Q: What does HSE06 give for AuCrSeS in No. 160?
A: The calculated min. direct gap is 2.19 eV.

Q: What does PBEsol with spin-orbit coupling give for La4AsP3 in No. 221 (temperature: 300, doping: 20)?
A: The conductivity effective mass at an electron concentration of 10²⁰ cm⁻³ and 300 K is 0.23 m_e and the hole conductivity effective mass m*c (p = 10²⁰ cm⁻³, T = 300 K) is 0.42 m_e.

Q: What does r2SCAN give for CsB2C4 in No. 189?
A: The formation energy is 0.0 eV atom⁻¹.

Q: What does r2SCAN, from the optical spectrum give for PbSbTe2 in R-3m?
A: The Drude plasma frequency is 6.72 eV.

Q: What does r2SCAN give for Li3Fe2O5 in Immm?
A: The formation energy is -1.9 eV atom⁻¹.

Task: estimate the r2SCAN result for K2LiVO4 in No. 82.
Answer: theoretical density 2.77 g/cm3, signed distance to the hull of all other phases (positive above) 28 meV/atom and crystal binding energy relative to isolated atoms 4.84 eV atom⁻¹

Q: What does a learned potential, on a structure that the potential relaxed and DFT didn't give for K2HfTe3 in P63/mcm?
A: The MLIP-relaxed volume (no DFT relaxation) is 34.74 Å^3/atom, the ΔEf with both energy and relaxation from an ML potential instead of DFT is -1.146 eV atom⁻¹ and the ΔE_MLIP vs. competing phases (MLIP-relaxed, not DFT-relaxed) is 13 meV/atom.

Q: What does r2SCAN give for Li3As in No. 194?
A: The calculated min. direct gap is 2.38 eV.

Q: What does r2SCAN give for orthorhombic KCaF3 in No. 62?
A: The high-frequency dielectric constant ε∞ (r2SCAN) is 2.01.

Task: estimate the r2SCAN result for MoGaGe in Fdd2.
Answer: magnetic moment per atom 0.0 μB/atom

Task: estimate the r2SCAN+rVV10 with independent particles and HSE06's gap, where absorption reaches 1 per μm result for K2Sn3S6 in No. 12 (remark: by direct transitions alone, 0.26 eV above the indirect gap).
Answer: photon energy at α = 1 × 10⁴ cm⁻¹ 1.53 eV

Task: estimate the r2SCAN result for RbAu in No. 141.
Answer: bulk modulus 23 GPa, shear modulus G 9 GPa and Young's modulus of elasticity 24 GPa

Task: estimate the r2SCAN+rVV10 result for Sr3GeSe3S in No. 160.
Answer: calculated band gap Eg 1.4 eV

Q: What does HSE06 give for Tl3HgBr5 in No. 123?
A: The calculated min. direct gap is 2.66 eV.

Q: What does a learned potential, Reuss's bound at 300 K, on a structure that the potential relaxed and DFT didn't give for SrCu5P3 in No. 63?
A: The KR (300 K, MLIP) is 99.2 GPa.

Q: What does HSE06 give for AuScSe2 in No. 166?
A: The calculated min. direct gap is 2.22 eV.